DFT results

With r2SCAN+rVV10, we obtain for a-Hf0.5Ta0.5O2.25 (remark: a learned potential made the glass; this method failed its lab check; its conductivities tend to be low) an AF thermal conductivity at 300 K of 0.779 W/mK and a thermal diffusivity at 300 K of 0.320 mm²/s.